crystal, space group, functional, result
Ac2AlTiO6, No. 139, r2SCAN+U, density 8.46 g/cm³
LaThTeBr5, No. 6, rev-vdW-DF2, density 5.98 g/cm³; energy above competing phases 40 meV/atom